- 3C-SiC (space group F-43m), Al on Si's site next to N on C's site, in its lowest form at each charge: HSE (remark: not checked against measurements) algebraically smallest eigenvalue of Pij, the elastic dipole tensor, in the 0 charge state (positive if the crystal expands) 0.5 eV, second-largest principal component of the elastic dipole tensor for charge state 0 (positive if the defect expands the lattice) 0.5 eV, P1 in the 0 charge state (elastic dipole principal values ordered P1 ≥ P2 ≥ P3, positive for dilatation of the crystal) 1.1 eV
- alpha-Al2O3 (space group R-3c), Cu_i-Ca_Al pair, lowest formation energy configuration for each q: HSE (remark: the supercell may bias an open shell's anisotropy; not checked against measurements) P_min (q = +1, EF at VBM), lowest principal value of the elastic dipole tensor Pij (P > 0 for expansion) 31.0 eV, median eigenvalue of Pij for q = +1 and EF = Ev (positive = lattice expansion) 33.2 eV, largest eigenvalue of the defect force-dipole tensor at charge +1, with the Fermi level at the valence band edge (positive when the defect expands the lattice) 48.2 eV
- monoclinic Ga2O3, Sn_Ga-N_O pair, lowest formation energy configuration for each q: r²SCAN (remark: the pair may not be bound; not checked against measurements) P_min (q = +2, EF at VBM), lowest principal value of the elastic dipole tensor Pij (P > 0 for expansion) -0.3 eV, median eigenvalue of Pij for q = +2 and EF = Ev (positive = lattice expansion) 14.1 eV, largest eigenvalue of the defect force-dipole tensor at charge +2, with the Fermi level at the valence band edge (positive when the defect expands the lattice) 16.4 eV
- indium phosphide (InP), Ga_P center, lowest formation energy configuration for each q: HSE P_min (q = -1, EF at VBM), lowest principal value of the elastic dipole tensor Pij (P > 0 for expansion) 0.7 eV, median eigenvalue of Pij for q = -1 and EF = Ev (positive = lattice expansion) 6.4 eV, largest eigenvalue of the defect force-dipole tensor at charge -1, with the Fermi level at the valence band edge (positive when the defect expands the lattice) 6.4 eV